Calculated properties

cesium nitrite in No. 44; DFT-PBEsol (remark: doubtful); me* 3.80 m0
LaAlS2 in Pmn21; PBEsol+D3; me* 0.70 m0
HfSnSSe3 in Cm; MN15-L (remark: doubtful); me* 0.43 m0
ordered CsLiCdSe1.5S0.5 in No. 5; DFT-r2SCAN; me* 0.24 m0
Mg2HgS3 in No. 9; PBEsol+D3; me* 0.21 m0
CaGeSeO6 in P312; DFT-r2SCAN; me* 0.58 m0
Rb4AuI2Cl in No. 10; DFT-r2SCAN (remark: doubtful); me* 0.92 m0
ordered Cs0.5Na0.5InBr2 in No. 10; DFT-PBEsol; me* 0.41 m0
ScInO3 in Pna21; DFT-r2SCAN; me* 0.38 m0
Mg3TeS2 in No. 36; AM05; me* 0.21 m0
KHSe in No. 160; DFT (LDA); me* 0.29 m0
LiHfNO in No. 59; DFT-r2SCAN; me* 0.60 m0
NaCdAs in No. 216; DFT-HSE06 (remark: doubtful: the gap is so narrow that the bands may be inverted); me* 0.02 m0
ordered Mg0.25Zn0.75S0.5Te0.5 in No. 38; mBJ; me* 0.26 m0
Ba6Se3TeS2 in No. 12; AM05 (remark: doubtful); me* 0.43 m0
Rb3WO3F3 in No. 146; DFT-PBEsol; me* 2.55 m0
LuGaTe3 in No. 36; HSE06+D3(BJ); me* 0.26 m0
BeCdHgS3 in No. 8; PBEsol+D3; me* 0.14 m0
Ca3ZnN2O in P4/mmm; vdW-DF3-opt1; me* 1.03 m0
Cu2ZnHfS4 in No. 121; DFT-PBEsol (remark: doubtful); me* 0.65 m0
ordered Ga0.5Sc0.5YN2 in No. 8; r²SCAN+rVV10; me* 0.34 m0
RbMgAsBr5Cl in P1; BEEF-vdW; me* 1.38 m0
Ag2ZnTiS3Te in Cm; DFT-r2SCAN; me* 1.30 m0
KAlSiO4 in No. 82; DFT-PBEsol; me* 0.50 m0